First-principles data

| formula | symmetry | case | functional | remark | result |
|---|---|---|---|---|---|
| orthorhombic Si2 Ti1 | Fddd | unsupported (111) film with a thickness of 1.24 nm, made, axes labelled so that a is shortest and c longest, 20-layer slab, both surfaces Si-terminated, cut plane 0.28 Å above the next Si layer, 4.4 N atoms/nm² in an ordered overlayer on the upper surface | PBEsol on rescaled r²SCAN geometries | this method missed its lab check on elements' work functions | average work function of the top and bottom surfaces 4.85 eV |
| clean Ir(100) surface after uptake of 3.4 S atoms/nm² | - | 1.18 nm² surface cell | RPBE//r²SCAN+rVV10 | r2SCAN+rVV10 missed its lab check on level shifts | electronic work function 5.06 eV; ΔΦ relative to the unmodified surface -0.34 eV |
| clean Ru(10-10) surface after uptake of 13.1 S atoms/nm² | - | 0.92 nm² surface cell | r²SCAN+rVV10 | a rebuilt layer, which a real surface needn't reach; r2SCAN+rVV10's magnetism here may be an artefact; this method missed its lab check on level shifts | electronic work function 5.40 eV; ΔΦ relative to the unmodified surface 0.54 eV |